Calculated properties

[r²SCAN+rVV10] LaAlN2 [I-42d]: calculated density = 5.77 g/cm3, energy relative to the most stable decomposition products = 170 meV/atom, E_coh = 5.88 eV per atom